DFT results

1. HgTi2O5 (space group P-1), (1-11) surface: r²SCAN surface energy 0.38 J/m2